Simulation summary

| Compound | Space group | Functional | Result |
|---|---|---|---|
| CsLaZnTe3 | Cmcm, orthorhombic | r²SCAN+rVV10 shifted to the HSE06 gap | n_a(589 nm) 2.82; refractive index along the b axis at 589 nm 2.60; RI at 589 nm (along c) 2.83 |
| BaMn(SO4)2 | P321, trigonal | r²SCAN+U shifted to the HSE06 gap | photon energy at which the direct absorption coefficient reaches 1 μm⁻¹ 7.50 eV; computed excess of the optical onset over the energy gap 1.09 eV; photon energy at which the direct absorption coefficient reaches 10 μm⁻¹ 7.88 eV; optical absorption coefficient for vertical transitions at a wavelength of 589 nm 0.00 per μm; photovoltaic efficiency limit of a 0.5 μm film from direct optical transitions 0.0 % |
| NaAgBiCl6 | C2/c, monoclinic | r²SCAN+rVV10 | occupied Cl 3p band centre relative to the VBM -1.91 eV |
| PbVOBr4 | C2, monoclinic | r²SCAN+U+rVV10 shifted to the HSE06 gap | n_∞ 2.29; ion-clamped dielectric constant 5.22; refractive index at 589 nm 2.40; optical anisotropy Δn in the long-wavelength limit 0.103; birefringence at 589 nm 0.128; photon energy at which the direct absorption coefficient reaches 1 μm⁻¹ 2.93 eV |